Compound, Space group, Theory, Result
ZnV2O4, "P1, #1", r2SCAN+U, electron density of states mass 7.8 m_e; effective density of conduction states at 300 K 5.5e+20 per cm³; distance to the next conduction band of its spin 0.04 eV; hole mass 22 m_e; hole density of states mass 9.1 m_e; effective density of valence states at 300 K 6.9e+20 per cm³
Cs2KIrO6, "Fm-3m, #225", r2SCAN with spin–orbit coupling, valence split off energy 0.018 eV; valence spin splitting 0.00 meV; valence spin splitting coefficient α 0.00 eV Å; conduction spin splitting 0.00 meV; conduction spin splitting coefficient α 0.00 eV Å